Calculated properties

HSE06 on r2SCAN geometries gives an O atom (bonded to 3 In and 1 Ga at 1.87 to 2.28 Å) in non-crystalline In-Ga oxide of metal composition In:Ga = 1:2 (pristine, quenched model 5) (remark: such values missed their lab check; a learned potential made the glass) a C_Q (e²qQ/h) of ¹⁷O of 2.79 MHz.

LAK on r2SCAN geometries predicts that an O atom (bonded to 1 In and 2 Ga; 2.89 Å from the defect) at interstitial H (charge -1; as a hydroxyl; nearest metals Ga at 2.4 Å, Ga at 2.6 Å, Ga at 2.6 Å, In at 2.7 Å and In at 3.4 Å) in non-crystalline In-Ga oxide of metal composition In:Ga = 1:1 (remark: such values missed their lab check; a learned potential made the glass; metals trap two of the electrons, and in HSE06 such forms are almost never as stable as charge +1; the sign means little, as η is near 1) has a C_Q (e²qQ/h) of ¹⁷O of 2.83 MHz.